DFT results

Calculations on As_S (site 5 of 6) in HfZrPtS₆ in P3m1 (1 out of 24) with rVV10 yield a net μ_spin per cell of 0.938 Bohr magnetons and a maximum atom-resolved spin moment of 0.200 Bohr magnetons. With r2SCAN+D3(BJ)-ATM, we obtain for a neutral F interstitial in SrCaGa4O8 in Imm2 (28-atom cell) a net μ_spin per cell of 1 Bohr magnetons and a maximum atom-resolved spin moment of 0.736 Bohr magnetons. With DFT-r2SCAN, we obtain for neutral V_Sb in RbMgSb in P4/nmm (48-atom simulation cell) a net μ_spin per cell of 1 Bohr magnetons and a maximum atom-resolved spin moment of 0.056 Bohr magnetons. Calculations on Br_O (4-fold site) in fergusonite LuNbO₄ (1 out of 16) with r2SCAN+D3(BJ)-ATM yield a net μ_spin per cell of 1 Bohr magnetons and a maximum atom-resolved spin moment of 0.445 Bohr magnetons.